Computed values

Compound	Symmetry	Case	Functional	Remark	Result
β-GaSe	P63/mmc	Ta substituting for Se, 1 in 16	HSE06+D3(BJ)	-	computed E_LUMO − E_HOMO 0.155 eV; net magnetic moment of the simulation cell (spin only) 1 μ_B; largest local magnetic moment (spin contribution) 0.593 μ_B
HfZrTiPd2Ni2As4	Pm	neutral As vacancy (7-fold site), 44-atom cell	AM05	-	computed E_LUMO − E_HOMO 0.000 eV
β-HgS	F-43m	-	optB88-vdW	-	computed E_LUMO − E_HOMO 0.000 eV
HfSn2PtS8	P3m1	neutral tin vacancy (site 1 of 2), 36-site supercell	r2SCAN	-	computed E_LUMO − E_HOMO 0.187 eV
ZrRh3B	Pm-3m	gold substituting for rhodium, 1 of 24 replaced	HSE06	-	computed E_LUMO − E_HOMO 0.000 eV
dimagnesium silicate (Mg2SiO4)	Cmc21	arsenic substituting for silicon, 1 of 6 replaced	LDA	-	computed E_LUMO − E_HOMO 0.000 eV
ordered In0.8Ga0.2As	Cm	-	PBEsol	-	computed E_LUMO − E_HOMO 0.000 eV
ordered GeS0.5Te0.5	Cc	neutral sulfur vacancy, 32-site supercell	PBEsol	-	computed E_LUMO − E_HOMO 0.000 eV
TiS3	P21/m	W substituting for Ti, 1 in 8	B3PW91	-	computed E_LUMO − E_HOMO 0.954 eV
calcium metavanadate (CaV2O6)	C2/m	cadmium substituting for vanadium, 1 of 6 replaced	LC-ωPBE	-	computed E_LUMO − E_HOMO 4.790 eV; net magnetic moment of the simulation cell (spin only) 3 μ_B; largest local magnetic moment (spin contribution) 1.184 μ_B
Zr3S2Se4	P3m1	antimony substituting for selenium (site 4 of 4), 1 of 16 replaced	HSE06+D3(BJ)	doubtful: the run may have ended in a false, metastable or unconverged electronic or spin state	computed E_LUMO − E_HOMO 0.000 eV; net magnetic moment of the simulation cell (spin only) 0.000 μ_B; largest local magnetic moment (spin contribution) 0.000 μ_B
ordered Sn0.5Ge0.5O2	Pmmm	bismuth substituting for germanium (site 1 of 2), 1 of 8 replaced	HLE16	-	computed E_LUMO − E_HOMO 0.000 eV
Sn3Ge8Si	Cm	-	HSE06	-	computed E_LUMO − E_HOMO 0.080 eV
ZrTi2Sn2Se10	-	nanosheet	PBEsol	-	computed E_LUMO − E_HOMO 0.048 eV
Nb3Al2C	P4132	calcium substituting for niobium, 1 of 12 replaced	r2SCAN	-	computed E_LUMO − E_HOMO 0.000 eV
tantalum monophosphide (TaP)	I41md	manganese substituting for tantalum, x_Mn = 25%	LAK	doubtful: the moment doesn't fit the electron count, so bands are partly filled on this k-mesh	computed E_LUMO − E_HOMO 0.000 eV
Cs2AuH5	I4mm	-	HSE06	-	computed E_LUMO − E_HOMO 2.272 eV
Ge5Si	P31m	In substituting for Si, 1 in 6	OFR2	-	computed E_LUMO − E_HOMO 0.000 eV
In7P4AsSb2	Cm	N substituting for P (site 2 of 4), 1 in 12	r2SCAN+D4	-	computed E_LUMO − E_HOMO 0.000 eV
Hg7STe6	I-4m2	copper substituting for mercury (site 4 of 4), 1 of 14 replaced	HSE06	-	computed E_LUMO − E_HOMO 0.000 eV
BiSb2Te3	P-3m1	neutral Te vacancy (next to 3 Sb), 48-atom cell	HSE06+D3(BJ)	-	computed E_LUMO − E_HOMO 0.110 eV
ZnGa2SnN4	Pmm2	vanadium substituting for tin, 1 of 4 replaced	HISS	-	computed E_LUMO − E_HOMO 2.125 eV; net magnetic moment of the simulation cell (spin only) 1 μ_B; largest local magnetic moment (spin contribution) 0.858 μ_B
GaAl3As4	I-42m	neutral Ga-on-Al antisite (site 2 of 2), 32-atom cell	AM05	-	computed E_LUMO − E_HOMO 1.242 eV
Te2O3F2	P-1	phosphorus substituting for oxygen (site 3 of 3), 1 of 12 replaced	PBEsol	-	computed E_LUMO − E_HOMO 0.808 eV